DFT results

Tl4InBr5 (I4/m) by r²SCAN+SOC (remark: doubtful: it includes the strain energy of another functional's geometry) → energy of formation -0.94 eV per atom
Sr₅Bi₂O₂ (P4/mmm, #123) by r2SCAN → energy of formation -1.95 eV per atom
AuAlSe₂ (I4̄2d, #122) by SCAN → energy of formation -0.54 eV per atom
La₄Cd₂Zn₂Sb₃PO₄ (Fmm2, #42) by MACE-MPA-0 (machine-learned potential) → energy of formation -1.82 eV per atom
Pt7Ag5 (P2/m) by HSE06 (remark: doubtful: it includes the strain energy of another functional's geometry) → energy of formation 0.01 eV per atom
CoNiInSb (P21) by r²SCAN+rVV10 → energy of formation 0.13 eV per atom
CoCrP₂ (P2₁/m, #11) by HSE06 (remark: doubtful: it includes the strain energy of another functional's geometry) → energy of formation -0.24 eV per atom
Hf₅ZrVSb₂ (Amm2, #38) by WC (remark: doubtful: it includes the strain energy of another functional's geometry) → energy of formation -0.34 eV per atom
Al5In3Se8 (Cm) by rev-vdW-DF2 → energy of formation -0.65 eV per atom
VNi (P4/nmm, #129) by LDA (remark: doubtful: it includes the strain energy of another functional's geometry) → energy of formation -0.16 eV per atom
ordered Pd₅Zn₀.₂₅Cd₀.₇₅ (I4/mmm, #139) by PBEsol → energy of formation -0.13 eV per atom
Nb4GeSe8 (F-43m) by PBEsol → energy of formation -0.76 eV per atom
LaRhAsO (P4/nmm, #129) by HSE06 (remark: doubtful: it includes the strain energy of another functional's geometry) → energy of formation -2.14 eV per atom
half-Heusler NbCoGe by SevenNet-0 (machine-learned potential) → energy of formation -0.38 eV per atom
Zr₃PdPtNiAl₃ (P6̄, #174) by LDA (remark: doubtful: it includes the strain energy of another functional's geometry) → energy of formation -0.84 eV per atom
CsLi3Ta4S12 (Im-3) by SCAN (remark: doubtful: it includes the strain energy of another functional's geometry) → energy of formation -1.11 eV per atom
La2GaN3 (C2/c) by PBEsol → energy of formation -1.15 eV per atom
Ti₂TaSn (P4/mmm, #123) by mBEEF (remark: doubtful: it includes the strain energy of another functional's geometry) → energy of formation -0.29 eV per atom
Zr3Ti2NbN6 (P3m1) by PBEsol → energy of formation -1.77 eV per atom
InAl₃BAs₅ (R3m, #160) by PET-OMAD-S (machine-learned potential) → energy of formation -0.14 eV per atom
ordered PbS₀.₅Se₀.₅ (Cmmm, #65) by PBEsol → energy of formation -0.55 eV per atom
TaIrNiZn (I4̄m2, #119) by PBEsol → energy of formation -0.42 eV per atom
Ti3TaW4 (Cmm2) by r²SCAN+D3(BJ) (remark: doubtful: it includes the strain energy of another functional's geometry) → energy of formation 0.00 eV per atom
Pd₆Au₅Al (Immm, #71) by MACE-MPA-0 (machine-learned potential) → energy of formation -0.27 eV per atom